Calculated properties

Formula, Symmetry, Functional, Mass per unit volume [g/cm3], Average distance from each atom to its closest neighbor [Å], Unit-cell parameter a [Å], c lattice constant [Å], Mean bond length between the Cu site and its 6 nearest neighbours [Å]
Cu₂Te₂Se, R-3m, DFT (PBEsol), 7.184, 2.610, 3.819, 25.32, 2.610